Compound  Space group  System  Functional  Remark  Substitution energy [eV]
Zn3Al2S6  R3  Ga substituting for Zn, 1 in 9  r2SCAN+rVV10  doubtful: it includes the strain energy of another functional's geometry  1.82